Computed values

We ran transition-state theory on optB88-vdW//r²SCAN+rVV10 (no better than guessing on published processes) on the initial uptake of tricarbonyl(trimethylenemethane)ruthenium after the inhibitor benzotriazole (100 Pa; a full layer wherever it stays) on uncovered TiN(100) compared with amorphous SiO2 having an OH density of 4.1 nm⁻² (precursor at 10 Pa) (remark: r2SCAN+rVV10 missed its lab check on sticking probabilities; first steps on ideal surfaces, not a film's selectivity; one patch of a glass that a learned potential made; the reference surface relaxed to a lower form; the slab has a lower form; this approach missed its lab check on selectivity; uptake on SiO2 is rough; uptake on TiN(100) is rough) and found that its log₁₀ of the uptake-rate ratio of TiN(100) to SiO2 at 150 °C is -69.8, its log₁₀ of the uptake-rate ratio of TiN(100) to SiO2 at 250 °C is -53.9 and its log₁₀ of the uptake-rate ratio of TiN(100) to SiO2 at 350 °C is -45.3.